First-principles data

Pd3In (Pm-3m), ε_biax = +1.2% in the (110) plane / r2SCAN meta-GGA / density: 11.08 g cm⁻³ / average nearest-neighbour interatomic distance: 2.799 angstrom / minimum first-shell distance around Pd: 2.799 angstrom / longest Pd–X distance (X = first-shell neighbor): 2.866 angstrom / out-of-plane strain ε_⊥ for the (110) orientation: -1.193 %
Ni2Co3Pd2 (C2/m) / DFT (PBEsol) / density: 10.24 g cm⁻³ / average nearest-neighbour interatomic distance: 2.451 angstrom / unit cell dimension a: 8.093 angstrom / b lattice parameter: 3.624 angstrom / unit-cell parameter c: 5.659 angstrom / conventional unit-cell parameter β: 97.94 deg